Simulation summary

## clean Ir(111), surface Ir atom (bonded to 9 Ir, and to O of the adsorbate; level with the adsorbate-free surface's top heavy atom; one of 2 alike) beside the adsorbed product of the step Cu(acac)2 → Cu(acac)* + acac*, adsorption density 0.98 nm⁻²
PBEsol ΔSCF on r²SCAN+rVV10 geometries results
remark: its lab check passed, but had no case like this; the product may have lower forms
core-level Ir 4f7/2 binding energy (from the Fermi level, calibrated to one measured line): 60.66 eV
core-level Ir 4f7/2 binding-energy shift (relative to the substrate's own line): -0.15 eV